Task: estimate the r2SCAN meta-GGA result for ZnHfMoO6 (P21/c).
Answer: E_form -2.51 eV/atom

Q: What does r2SCAN meta-GGA give for VPd6Ag (Fm-3m)?
A: The E_form is -0.12 eV/atom.